r2SCAN+rVV10 run on (010) GaNi2S3 surface in Cc, 5.4 Å thick layer finished: E_surf = 0.84 J/m^2
TM run on (010) AlBiCa2O6 surface in P21/c, 8.4 Å thick layer (remark: doubtful: it includes the strain energy of another functional's geometry) finished: E_surf = 1.48 J/m^2
N12 run on (100) Hf2NZr surface in Cmmm, 7.2 Å thick layer (remark: doubtful: it includes the strain energy of another functional's geometry) finished: E_surf = 2.03 J/m^2
HSE run on (10-10) ClF2Na surface in R-3m, 7.5 Å thick layer (remark: doubtful: it includes the strain energy of another functional's geometry) finished: E_surf = 0.28 J/m^2
r²SCAN run on (110) Co2FeNi2 surface in I4mm, 3.5 Å thick layer finished: E_surf = 2.45 J/m^2
PET-OMat-S (machine-learned potential) run on (010) As2Ga2InSb surface in Cm, 10.5 Å thick layer finished: E_surf = 0.45 J/m^2
r²SCAN run on (001) FeGe2NaO6 pyroxene surface, 10.5 Å thick layer (remark: not the ground state) finished: E_surf = 1.24 J/m^2
PET-MAD-S 1.6 (machine-learned potential) run on (010) Cd4HgS4Se surface in Imm2, 6.3 Å thick layer finished: E_surf = 0.43 J/m^2